* the reaction Ti(N(CH3)2)3(Cp)* + H* → Ti(N(CH3)2)3* + CpH* on Si-terminated C49-TiSi2(021) (axes a < c < b): optB88-vdW//rev-vdW-DF2 (remark: this method puts whole depositions too far uphill) reaction energy for separately adsorbed reactants and products -0.55 eV
* bare Rh(111), etch step CCl4(g) → CCl3 (on 2 Rh) + Cl (on 3 Rh), where the CCl3 is held only through its Cl, with no bond from its C to the surface (CCl4 breaking its C-Cl bond), 0.99 nm² cell: RPBE//r2SCAN+rVV10 (remark: not checked against measurements; a far lower form of the product probably exists; its electronic state is in doubt; r2SCAN+rVV10's magnetism here may be an artefact) reaction energy from the separated reactants to the product 0.17 eV
* reaction CoO(EtCp)* → Co(EtCp)* + O* on Co(0001): RPBE//rev-vdW-DF2 (remark: this method puts whole depositions too far uphill) reaction energy for separately adsorbed reactants and products 0.04 eV
* the reaction Si2H6* → SiH3SiH2* + H* on Si-terminated IrSi(011) (axes b < a < c) precovered with 2.5 CH2CHCH2 per nm², 1.57 nm² cell: optB88-vdW//rev-vdW-DF2 (remark: not checked against measurements; it may split as it lands) reaction energy for separately adsorbed reactants and products -1.72 eV
* AlCl3* → AlCl2* + Cl* on Ir(111) precovered with 4.8 AlCl/nm², slab area 1.03 × 10⁻¹⁴ cm² per cell: rev-vdW-DF2 (remark: this method puts whole depositions too far uphill; an adsorbed state may be short-lived) reaction energy for separately adsorbed reactants and products 0.08 eV
* Ga2O3 glass, reaction Ga-O + H2 → Ga-H + H-O of one molecule with one Ga-O bond, 3 typical bonds, averaged: r2SCAN+rVV10 (remark: this method missed its lab check on reaction energies; a learned potential made the glass; the search is unsure in glasses with a metal; reducing the cations instead may be far more favourable; at some sites the attacked bond doesn't fully break) E(product) − E(empty glass) − E(free molecule) 1.04 eV
* clean Si(111)-(2×2) with adatoms, reaction InCl3(g) → InCl2* + Cl* (dissociative adsorption; InCl2 goes to the Si rest atom and Cl to the Si adatom) at an adatom and the nearest rest atom (bare Si and bare Si), slab model with a 1.54 nm² lateral cell: RPBE//r2SCAN+rVV10 (remark: not checked against measurements) reaction energy relative to the separated reactants -1.92 eV
* the reaction Al(CH3)Cl2* → AlCl2* + CH3* on Al/Ru-terminated RuAl(110): rev-vdW-DF2 (remark: this method puts whole depositions too far uphill) reaction energy for separately adsorbed reactants and products 0.05 eV